Compound & Case & Theory & Remark & Result \\
\hline
Au(111) with a terrace F coverage of 7.7 nm⁻² & etch step *AuF2 + *F → AuF3(g) (the Au is an adatom, and takes F from the terrace), in-plane supercell area: 1.16 nm2 & transition-state theory on RPBE//r2SCAN+rVV10 & not checked against measurements; a higher saddle may lie on the way; a lower path may exist; a structure isn't fully relaxed; the products lie above the transition state & log10(k [s⁻¹]) of the activated step at 25 °C 2.7; log10(k [s⁻¹]) of the activated step at 250 °C 6.8; log10(k [s⁻¹]) of the activated step at 600 °C 8.9 \\
gaseous CF2CFCF2 & name: pentafluoroallyl radical & B2GP-PLYP-D3(BJ)//ωB97X-D3(BJ) & not checked against measurements & vertical IE 8.06 eV; vertical electron affinity 0.18 eV; vertical detachment energy of the anion 2.37 eV \\